lead copper bromide Pb₂Cu₂Br₇ (C2/m, No. 12); r2SCAN+rVV10; average electron effective mass: 7.30 m_0
Ba₂In(OH)₇ (C2/c, No. 15); r²SCAN; average electron effective mass: 0.44 m_0